First-principles data

Q: What does PBEsol give for YLaO₃ (P3m1, No. 156) (-3.6% (0001) biaxial strain, out-of-plane dimension fixed) (remark: doubtful)?
A: The minimum first-shell distance around Y is 2.161 Å and the d_max from Y to its first coordination shell is 2.201 Å.